Computed values

YScInN$_3$ in #156
functional: HSE06
theoretical widest gap near the Fermi level: 2.228 eV
theoretical gap between filled and empty levels: 2.228 eV

half-Heusler YPtSb(110) surface, thickness t = 4.6 Å
functional: r2SCAN+rVV10
electron affinity: 3.32 eV

TlGaPAs in R3m
functional: PBE+D3(BJ)
remark: doubtful: it includes the strain energy of another functional's geometry
energy of formation: -0.04 eV/atom

SiC in #160, P dopant on a Si site (PSi), doped at 1 in 16, biaxially strained by -1% in the (111) plane
functional: PBE+D3(BJ)
remark: doubtful
net spin moment of the cell: 0.000 μB
largest spin moment on one atom: 0.000 μB

CoNi$_6$ in #12
functional: r2SCAN
density of states within about 0.2 eV of the Fermi level: 1.018 states/eV per atom
spin polarisation near the Fermi level: -72.22 %
largest spin moment on one atom: 1.920 μB

C in R-3m, sheet, 2 layers
functional: optB86b-vdW
remark: without LO-TO splitting
top optical phonon: 1564 cm-1

Ti$_5$Ge$_3$ in #193, neutral interstitial O ($\mathrm{O_{i}}$), periodic cell with 32 atoms
functional: PBEsol
density of states within about 0.4 eV of the Fermi level: 0.695 states/eV per atom

ordered Cd$_{0.5}$Zn$_{0.5}$Se in #160, In dopant on a Cd site (InCd), 1 of 7 replaced
functional: PBE
lattice constant a: 4.232 Å
lattice constant c: 20.90 Å
mean distance from the doped site to its 4 nearest neighbours: 2.663 Å
change in volume per atom: 1.477 %